Computed values

formula	symmetry	case	lab value	functional	remark	result
In2GaP3	I-4m2	-	-	GW (G0W0@PBE)	-	computed band gap 1.50 eV
SnGe4SeTe4	Cm	-	-	DFT (LDA)	doubtful	conduction-band effective mass 0.32 m₀
VPbS2	P6_3/mmc	(11-20) in-plane biaxial strain of -1%	-	DFT-r2SCAN	-	strain perpendicular to the (11-20) plane 0.445 %
Cu2PbTiO4	I-4m2	at 10 GPa	-	PET-OMat-S (machine-learned potential)	-	atomic volume 12.3 Å³ per atom
InB2P3	R3	(11-20) in-plane biaxial strain of -1%	-	HSE06@PBE	-	computed minimum direct band gap 1.443 eV
paraelectric hexagonal YMnO3	-	FM spin arrangement	YMnO3 (hexagonal, P63cm): saturation moment per atom = 0.04 μB (in a saturating field, average per Mn over oxygen-deficient strained film on Al2O3 with coexisting ferromagnetic and antiferromagnetic regions, SQUID magnetometry)	DFT-PBEsol	-	net magnetization 0.80 μB per atom
TaSi4C2Ge3	R3m	-	-	GFN1-xTB (tight binding)	-	atomic volume 15.7 Å³ per atom
WRe2	Fmmm	-	-	DFT-PBE	-	DOS near E_F (about ±0.2 eV) 0.889 states/eV per atom; average Fermi velocity 6.814 10⁵ m/s
TiPtSe2Te2	P-3m1	-	-	DFT (LDA)	-	DOS near E_F (about ±0.2 eV) 0.670 states/eV per atom; spin polarisation in the vicinity of the Fermi level 17.93 %; highest spin magnetic moment among all atomic sites 0.121 μB
Zn2SnSiN4	Pc	-	-	LAK	-	reciprocal of the direction-averaged inverse hole effective mass 0.662 m₀
SnGeSi	P-3m1	-2.25% [11-20] uniaxial strain	-	rSCAN	-	DOS near E_F (about ±0.2 eV) 0.035 states/eV per atom
hcp Ni	P6_3/mmc	(0001) in-plane biaxial strain of -1.5%	unstrained Ni (fcc, Fm-3m): ordered moment = 0.6 μB (for Ni, 0 K, neutron diffraction)	revPBE	-	DOS near E_F (about ±0.2 eV) 1.962 states/eV per atom; spin polarisation in the vicinity of the Fermi level -83.17 %; highest spin magnetic moment among all atomic sites 0.663 μB; strain-induced change in total energy 8.617 meV atom⁻¹; mean in-plane stress (negative in compression) -8.172 GPa
LiCaGaAs2	P3m1	-2.4% biaxial strain in the (0001) plane	-	PBE+D3	-	lowest zone-center optical phonon frequency (negative if imaginary) 83.47 cm⁻¹
Na2CuF4	P21/c	+3% uniaxial strain along [010]	-	DFT-PBE	-	first-shell Na bond distance (max.) 2.812 angstrom; average transverse strain -0.971 %
rutile VO2	P42/mnm	on the lattice of TiO2	-	DFT-PBEsol	-	average distance from each atom to its closest neighbor 1.947 angstrom; mean V-site bond distance (CN = 6) 1.953 angstrom
ZrZn3	I4/mmm	-	-	DFT (LDA)	doubtful: it includes the strain energy of another functional's geometry	formation energy per atom -0.23 eV/atom